gaseous SnH2(NH3), name: amminedihydridotin; ωB97M-V without VV10//ωB97X-D3(BJ) (remark: not checked against measurements); static isotropic electronic polarizability α_iso 9.84 Å^3
a 4-layer stack of InSe in AbbA BccB CaaC AbbA stacking, sites lettered from the bottom, anions in capitals, doped by two symmetric gates, carriers at 300 K, atoms held fixed; rev-vdW-DF2 (remark: not checked against measurements; rough if the carriers fill a light pocket); electron chemical potential referenced to the valence band maximum (VBM) at a hole density p_2D = 3×10¹³ cm⁻² 7 meV; electron chemical potential referenced to the valence band maximum (VBM) at a hole density p_2D = 1×10¹³ cm⁻² 45 meV; electron chemical potential referenced to the valence band maximum (VBM) at a hole density p_2D = 0.3×10¹³ cm⁻² 78 meV; E_F − E_CBM at an electron doping of 0.3×10¹³ cm⁻² 71 meV; E_F − E_CBM at an electron doping of 1×10¹³ cm⁻² 152 meV; E_F − E_CBM at an electron doping of 3×10¹³ cm⁻² 404 meV
macedonite (O3PbTi), point defect Ta_i; r²SCAN (remark: this charge state isn't settled); shortest Ta–O bond length, q = -1 1.99 angstrom
amorphous In-Ga-Zn oxide (In:Ga:Zn = 2:1:2), O atom (bonded to 2 Ga and 2 Zn at 1.87 to 2.06 Å), defect-free, quenched sample 3; LAK on r2SCAN geometries (remark: such values missed their lab check; a learned potential made the glass); ¹⁷O NMR quadrupolar coupling parameter C_Q 2.33 MHz
a 4-layer stack of MoS2 in AbA CaC AcA CbC stacking, sites lettered from the bottom, anions in capitals; HSE06 on r2SCAN+rVV10 geometries (remark: not checked against measurements); Γ-point valence band edge referenced to the upper vacuum level -5.826 eV; VBM weight on layer 1 from the bottom 12 %; VBM weight on layer 2 from the bottom 38 %; VBM weight on layer 3 from the bottom 38 %; VBM weight on layer 4 from the bottom 12 %; E_C(K) − E_vac,top -4.268 eV
hydroxylated monoclinic ZrO2(-111) with 4.5 bridging OH nm⁻², reaction O-[C5H13O2Si]* + MoO2Cl2 → O-MoO2Cl* + [C5H13O2Si]Cl* at a full inhibitor layer of trimethoxy(propyl)silane (bound by Si(nPr)(OMe)3 + H* → SiC5H13O2* + CH4O; 2.3 per nm²), less one molecule per cell,, lateral cell area 1.33 nm², under 10 Pa of gas; transition-state theory on optB88-vdW//r2SCAN+rVV10 (remark: not checked against measurements; with estimated vibrations); log10 of the rate constant from the adsorbed state in s⁻¹ at 400 °C -2.5
Mo_5/TiN(100) (clean surface), adsorption only, no surface reaction; PBEsol (remark: the same calculation in r2SCAN+rVV10 missed its lab check); energy of the heaped or upright form less the flat-lying form -0.26 eV
the gas-phase dissociative electron attachment e⁻ + RuI4 → RuI3⁻ + I; CCSD(T)//ωB97X-D3(BJ) (remark: not checked against measurements; a large triples correction); thermochemical threshold E_th(0 K) -2.03 eV